clean Mo(110) surface versus an a-SiO2 surface with 4.1 OH groups per nm², initial uptake of Mo(CO)6 after the inhibitor aniline (100 Pa; a layer with a one-molecule gap in each cell wherever it stays), precursor pressure of 10 Pa
functional: transition-state theory on optB88-vdW//r²SCAN+rVV10 (no better than guessing on published processes)
remark: r2SCAN+rVV10 missed its lab check on sticking probabilities; first steps on ideal surfaces, not a film's selectivity; one patch of a glass that a learned potential made; the slab has a lower form; this approach missed its lab check on selectivity; uptake on Mo(110) may be too high
base-10 logarithm of the uptake rate on Mo(110) relative to SiO2 at 150 °C: 7.1
base-10 logarithm of the uptake rate on Mo(110) relative to SiO2 at 250 °C: 6.6
base-10 logarithm of the uptake rate on Mo(110) relative to SiO2 at 350 °C: 6.2